According to OFR2, a neutral As-on-Ga antisite (site 6 of 6) in Ga6PAs4Sb [Cm] (36-atom cell, from the pure elements) (remark: doubtful: it includes the strain energy of another functional's geometry) has a formation energy E_f of 1.98 eV. According to HSE06, a neutral Ge-on-Co antisite (6-fold site) in Zr4Co7Ge6 [Im-3m] (34-atom cell, from the pure elements) (remark: doubtful: it includes the strain energy of another functional's geometry) has a formation energy E_f of 3.20 eV. According to optB88-vdW, the neutral point defect Ti_Ru (next to 6 Ru, 4 Sc and 4 Ti) in Ru3ScTi2 [P4/mmm, No. 123] (54-atom cell, from the pure elements) (remark: doubtful: it includes the strain energy of another functional's geometry) has a formation energy E_f of 2.21 eV. At the PBEsol level, a neutral In vacancy (site 2 of 2) in VIn2AlO6 [R3] (40-atom cell, from the pure elements) shows a formation energy E_f of 0.36 eV. According to PBEsol, a neutral Ge vacancy in Mg2AgGeTe4 [I-42m] (32-atom cell, from the pure elements) has a formation energy E_f of 0.55 eV. At the r2SCAN+rVV10 level, the neutral point defect V_Cs (10-fold site) in Cs3H5Pd [P4/mbm, No. 127] (36-atom cell, from the pure elements) (remark: doubtful: it includes the strain energy of another functional's geometry) shows a formation energy E_f of 3.39 eV. According to PBEsol, the neutral point defect V_N in pyrite-type palladium pernitride [Pa-3, No. 205] (48-atom cell, Pd-rich) (remark: doubtful) has a formation energy E_f of 2.48 eV. At the PET-OMAD-S (machine-learned potential) level, the neutral point defect Ge_Sc (8-fold site) in Ge4Sc3 [Cmcm, No. 63] (42-atom cell, Sc-rich) shows a formation energy E_f of 4.58 eV. According to r2SCAN+D3(BJ)-ATM, a neutral Zn vacancy (site 3 of 4) in CdZnO2 [Cm] (32-atom cell, from the pure elements) (remark: doubtful: it includes the strain energy of another functional's geometry) has a formation energy E_f of 5.80 eV. At the PBEsol level, the neutral point defect V_Zn in AlPd4ZnZr2 [P-3m1, No. 164] (72-atom cell, from the pure elements) shows a formation energy E_f of 1.62 eV. According to PET-OMAD-S (machine-learned potential), the neutral point defect V_La in L12 lanthanum tristannide (32-atom cell, Sn-rich) has a formation energy E_f of 0.21 eV. According to PBEsol, the neutral point defect V_Pd (next to 6 Ag and 6 Pd) in Ag4Pd5 [I4/mmm, No. 139] (27-atom cell, Ag-rich) has a formation energy E_f of 1.29 eV. At the r2SCAN level, the neutral point defect V_Al (site 2 of 2) in Al4Co2CuNi [Amm2, No. 38] (32-atom cell, from the pure elements) shows a formation energy E_f of 2.84 eV. At the HSE06 level, the neutral point defect V_Nb in Cr2NbW [P4/mmm, No. 123] (32-atom cell, from the pure elements) (remark: doubtful: it includes the strain energy of another functional's geometry) shows a formation energy E_f of 5.31 eV. At the r2SCAN level, the neutral point defect V_Ga in AlGaNiRu [Pmmm, No. 47] (32-atom cell, from the pure elements) shows a formation energy E_f of 2.21 eV. According to PBEsol, the neutral point defect Cu_Hf (6-fold site) in Cu4Hf3Si4 [C2/m, No. 12] (33-atom cell, from the pure elements) has a formation energy E_f of 2.76 eV.